{"compound": "CdIn2SiO6", "space_group": "P-6m2", "method": "MACE-MPA-0 (machine-learned potential)", "remark": "without LO-TO splitting", "highest optical phonon frequency at Γ [cm⁻¹]": 1006}
{"compound": "HfWO4", "space_group": "Pc", "method": "SevenNet-l3i5 (machine-learned potential)", "remark": "without LO-TO splitting", "highest optical phonon frequency at Γ [cm⁻¹]": 737}